Task: estimate the DFT (r2SCAN) result for Ag₄In₄LaZn₄ [I4/mcm, No. 140].
Answer: mass density 8.21 g cm⁻³, crystal binding energy relative to isolated atoms 2.56 eV atom⁻¹ and density of states at the Fermi level 0.26 per eV per atom